low-density a-InGaZnO4 (ρ = 4.75 g/cm³), O atom (of those within 4 Å) whose 1s level changes most at an O vacancy holding two H (charge 0); HSE06 on r2SCAN geometries (remark: such values missed their lab check; a learned potential made the glass; some sites include a lasting rearrangement of the glass); size of the quadrupole coupling C_Q of ¹⁷O (mean over 10 sites): 4.43 MHz; size of the quadrupole coupling C_Q of ¹⁷O (lowest of 10 sites): 2.41 MHz; size of the quadrupole coupling C_Q of ¹⁷O (highest of 10 sites): 5.63 MHz; scatter (1σ) of the size of the quadrupole coupling C_Q of ¹⁷O (over 10 sites): 1.17 MHz
amorphous Ga-Zn oxide (Ga:Zn = 1:2), O atom (of those within 4 Å) whose 1s level changes most at an O vacancy holding one H (charge -1; with two electrons trapped on metals); r2SCAN (remark: such values missed their lab check; a learned potential made the glass; some sites may ionize in a larger cell; some sites include a lasting rearrangement of the glass; most sites are probably less stable than at charge +1); size of the quadrupole coupling C_Q of ¹⁷O (mean over 23 sites): 3.20 MHz; size of the quadrupole coupling C_Q of ¹⁷O (lowest of 23 sites): 1.25 MHz; size of the quadrupole coupling C_Q of ¹⁷O (highest of 23 sites): 5.71 MHz; scatter (1σ) of the size of the quadrupole coupling C_Q of ¹⁷O (over 23 sites): 1.33 MHz; size of the quadrupole coupling C_Q of ¹⁷O (mean over the 7 sites where it's bonded to 1 Ga and 2 Zn): 4.45 MHz; size of the quadrupole coupling C_Q of ¹⁷O (mean over the 6 sites where it's bonded to 1 Ga and 3 Zn): 2.66 MHz
In-Zn-O in the amorphous phase (In:Zn at. ratio 1:2), O atom (of those within 4 Å) whose 1s level changes most at interstitial H (charge -1); r2SCAN (remark: such values missed their lab check; a learned potential made the glass; some sites may ionize in a larger cell; some sites aren't minima in HSE06; some sites include a lasting rearrangement of the glass; most sites probably have a lower form); size of the quadrupole coupling C_Q of ¹⁷O (mean over the 8 sites where it's bonded to 1 In and 3 Zn): 2.46 MHz
amorphous In-Zn oxide (In:Zn = 1:3), O atom (of those within 4 Å) whose 1s level changes most at an O vacancy (charge +2); HSE06 on r2SCAN geometries (remark: such values missed their lab check; a learned potential made the glass; some sites include a lasting rearrangement of the glass); size of the quadrupole coupling C_Q of ¹⁷O (mean over 34 sites): 2.83 MHz; size of the quadrupole coupling C_Q of ¹⁷O (lowest of 34 sites): 1.34 MHz; size of the quadrupole coupling C_Q of ¹⁷O (highest of 34 sites): 5.22 MHz; scatter (1σ) of the size of the quadrupole coupling C_Q of ¹⁷O (over 34 sites): 0.83 MHz; size of the quadrupole coupling C_Q of ¹⁷O (mean over the 8 sites where it's bonded to 2 In and 2 Zn): 2.81 MHz; size of the quadrupole coupling C_Q of ¹⁷O (mean over the 14 sites where it's bonded to 1 In and 3 Zn): 2.48 MHz